Computed values

Task: estimate the PET-OMat-S (machine-learned potential) result for V2TaSn (No. 63) ((001) biaxial strain, ε∥ = -2.25%, ε⊥ = 0) (remark: without LO-TO splitting).
Answer: top optical phonon 301 cm-1